| crystal | symmetry | case | theory | remark | formation energy relative to the most stable Mn site in the extreme Ru-rich limit, where a native defect has zero formation energy [eV] | formation energy relative to the most stable Mn site in the extreme Al-rich limit, where a native defect has zero formation energy [eV] | formation energy relative to the most stable Mn site, at the midpoint of the chemical potential range [eV] |
|---|---|---|---|---|---|---|---|
| ruthenium aluminide | Pm-3m | Mn<sub>Al</sub> | DFT (r2SCAN) | not checked against measurements | 0.00 | 0.82 | 0.00 |